Calculated properties

We ran DFT-HSE06 on Be4Se3O in P-43m and found that its calculated bandgap energy is 2.47 eV.

We ran DD-r2SCANH on tetragonal Ca₃S₄Sr in P4/mmm, no. 123 (+1.5% uniaxial deformation along [110], cell otherwise fixed) and found that its calculated bandgap energy is 4.22 eV.

When tetragonal Al₂AsSb in P-4m2, no. 115 is calculated with SCAN+rVV10, the calculated bandgap energy is 0.94 eV.

We ran MS2 on tetragonal CdSb₂ in I4₁22, no. 98 (-1.5% biaxial strain parallel to (110)) (remark: doubtful: the gap is so narrow that the bands may be crossed or inverted) and found that its calculated bandgap energy is 0.09 eV.

We ran rev-vdW-DF2 on orthorhombic HgLiRbTe₂ in Cmme, no. 67 and found that its calculated bandgap energy is 1.07 eV.

When tetragonal AgHf₂Nb in P4/mmm, no. 123 is calculated with DFT-HSE06, the calculated bandgap energy is 0.00 eV.

We ran MS2 on rhombohedral As₂Ga₄InP₃ in R3m, no. 160 and found that its calculated bandgap energy is 1.17 eV.

When rhombohedral Ga₅N₃P₂ in R3m, no. 160 is calculated with HISS, the calculated bandgap energy is 0.00 eV.

We ran DFT-r2SCAN on orthorhombic CuLiMg₂O₈V₂ in Amm2, no. 38 and found that its calculated bandgap energy is 1.41 eV.

When LaSc2LuO6 in P3m1 is calculated with DD-r2SCANH, the calculated bandgap energy is 5.90 eV.

When CaTi2O4-type Al₂MgO₄ is calculated with r2SCANh, the calculated bandgap energy is 7.09 eV.

When tetragonal CaPb₄SSe₄ in I4/m, no. 87 is calculated with HISS, the calculated bandgap energy is 1.63 eV.

We ran DFT-HSE06 on rhombohedral Hg₇Se₆Te in R3m, no. 160 (under an applied pressure of 2 GPa) and found that its calculated bandgap energy is 0.00 eV.

When HfZrS4 in C2/m (-4.5% uniaxial strain along [010]) is calculated with r2SCAN+rVV10, the calculated bandgap energy is 0.74 eV.

We ran WC on monoclinic KLa₂NbO₆ in C2/m, no. 12 and found that its calculated bandgap energy is 3.77 eV.

We ran DFT-r2SCAN on hexagonal OsPTi in P-62m, no. 189 and found that its calculated bandgap energy is 0.00 eV. In the lab, OsPTi (P-62m) shows a band gap of 0 eV (C22 (Fe2P type), a metal, no gap).

We ran DFT-HSE06 on tetragonal Pb₃SeSnTe₃ in P4/mmm, no. 123 (+3% biaxial strain parallel to (001), zero out-of-plane strain) and found that its calculated bandgap energy is 0.38 eV.

When tetragonal Al₂Se₄Te in I4/m, no. 87 (under an applied pressure of 1.5 GPa) is calculated with DFT-PBEsol, the calculated bandgap energy is 1.40 eV.

When tetragonal HfO₄Sn₂ in P4₂/mbc, no. 135 is calculated with r2SCANh, the calculated bandgap energy is 2.75 eV.

When orthorhombic AlCaS₄Tl in Cmcm, no. 63 (at the lattice parameters of CaInAlS₄) is calculated with DFT-HSE06, the calculated bandgap energy is 1.85 eV.

When orthorhombic Ir₅Mo in Cmmm, no. 65 (at the lattice parameters of CrIr₅) is calculated with DFT-r2SCAN, the calculated bandgap energy is 0.00 eV.

We ran HSE12s on tetragonal GaIn in P4/mmm, no. 123 and found that its calculated bandgap energy is 0.00 eV.

We ran HISS on monoclinic CdI₆Pb₂ in C2/m, no. 12 (at the lattice parameters of MgPb₂I₆) and found that its calculated bandgap energy is 3.03 eV.

When orthorhombic H₃K₂Rb in Immm, no. 71 is calculated with DFT-HSE06, the calculated bandgap energy is 3.70 eV.